DFT results

PBE+D3(BJ) gives a free-standing 2D crystal of monoclinic Hf4PtS8Se2 in Cm (2 layers thick) (remark: doubtful) an electron affinity of 5.1 eV. PBEsol gives the (11-20) surface of MgSiO3 in R3c (9.7 Å film) an electron affinity of 3.0 eV. r2SCAN gives the (010) surface of SiO2 in Pna21 (10.7 Å film) an electron affinity of 3.8 eV. When SiO2 (phase not stated) is measured, the electron affinity is 0.9 eV. rev-vdW-DF2 predicts that a free-standing 2D crystal of rhombohedral Bi2GeTe4 in R-3m (1 monolayer) has an electron affinity of 4.4 eV.